When cubic CdSc (No. 221) (in the ScAg lattice) is calculated with optB88-vdW, the stiffness matrix element C44 is 74.13 GPa and the Hill-averaged Poisson ratio is 0.329.
We ran LDA on trigonal Sn2Pt (No. 164) and found that its mean density of states in a window of roughly ±0.2 eV centred on EF is 0.454 states/eV per atom and its mean magnitude of the group velocity on the Fermi surface is 9.498 10⁵ m/s.
We ran GLLB-SC on zinc-blende ZnS (F-43m) (-1.5% biaxial strain in the (001) plane) and found that its theoretical energy gap is 3.8 eV. In experiments on unstrained ZnS (β, F-43m), the band gap is 3.54 eV (300 K).
We ran rSCAN on cubic AgNaCs2F6 (No. 225) and found that its mean density of states in a window of roughly ±0.2 eV centred on EF is 0.946 states/eV per atom.